Calculated properties

Crystal  Space group  Case  Functional  Result
Ti2MnFe  #123  under biaxial strain of +1.5% in the (001) plane  CHGNet 0.3.0 (machine-learned potential)  energy relative to the unstrained cell 3.829 meV/atom; mean in-plane stress, positive in tension 3.130 GPa
WSSe  #164  -  DFT (LDA)  shear modulus (Hill average) 38.56 GPa; Young's modulus (Hill average) 96.01 GPa; elastic constant C11 231.4 GPa; elastic constant C12 54.51 GPa; elastic constant C13 22.61 GPa